Within RPBE, the sulfur interstitial (Sᵢ) in Ni (Fm3̄m, #225) (FM order, P_S₂ = 1 bar, formation of compound phases not considered) (remark: not checked against measurements) is found to have a base-10 logarithm of the solid solubility of sulfur at 100 °C in atoms per matrix atom of -24.8, a base-10 logarithm of the solid solubility of sulfur at 400 °C in atoms per matrix atom of -16.1 and a base-10 logarithm of the solid solubility of sulfur at 800 °C in atoms per matrix atom of -12.0.
Interstitial S in TiC (Fm-3m) (S takes a site of C and pushes that atom out, under 1 bar of S2, if no compound forms) was studied in PBEsol on rescaled r2SCAN geometries (remark: not checked against measurements; the lowest interstitial has a host atom off its site, which may take a high barrier to reach; in the undisturbed crystal it would dissolve less, bind to vacancies much more strongly and perhaps move faster), where its base-10 logarithm of the solid solubility of sulfur at 100 °C in atoms per matrix atom equals -30.6, its base-10 logarithm of the solid solubility of sulfur at 400 °C in atoms per matrix atom equals -18.8 and its base-10 logarithm of the solid solubility of sulfur at 800 °C in atoms per matrix atom equals -13.3.
Interstitial S in Ti5Si3 (P63/mcm) (under 1 bar each of H2S and H2, if no compound forms) was studied in PBEsol on rescaled r2SCAN geometries (remark: not checked against measurements; beyond the dilute limit, so only a formal value), where its base-10 logarithm of the solid solubility of sulfur at 100 °C in atoms per matrix atom equals 39.2, its base-10 logarithm of the solid solubility of sulfur at 400 °C in atoms per matrix atom equals 20.1 and its base-10 logarithm of the solid solubility of sulfur at 800 °C in atoms per matrix atom equals 11.4.
The sulfur interstitial (Sᵢ) in Mo₃Si (Pm3̄n, #223) (S₂ partial pressure of 1 bar, provided no compound precipitates) was studied in RPBE on rescaled r2SCAN geometries (remark: not checked against measurements), where its base-10 logarithm of the solid solubility of sulfur at 100 °C in atoms per matrix atom equals -71.7, its base-10 logarithm of the solid solubility of sulfur at 400 °C in atoms per matrix atom equals -41.7 and its base-10 logarithm of the solid solubility of sulfur at 800 °C in atoms per matrix atom equals -27.7.
Within r2SCAN+rVV10 on rescaled r2SCAN geometries, the sulfur interstitial (Sᵢ) in RhAl (Pm3̄m, #221) (S₂ partial pressure of 1 bar, provided no compound precipitates) (remark: not checked against measurements; the small cell strains the interstitial, raising its energy) is found to have a base-10 logarithm of the solid solubility of sulfur at 100 °C in atoms per matrix atom of -73.3, a base-10 logarithm of the solid solubility of sulfur at 400 °C in atoms per matrix atom of -42.6 and a base-10 logarithm of the solid solubility of sulfur at 800 °C in atoms per matrix atom of -28.3.